formula & symmetry & method & cell volume per atom [A^3/atom] \\
\hline
Sc6AlSnC2 & Fm-3m, No. 225 & r2SCAN & 18.4 \\